VNi2Al (1 1 0) [P4/mmm], 5.6 Å thin film by PBEsol => vacuum work function 4.65 eV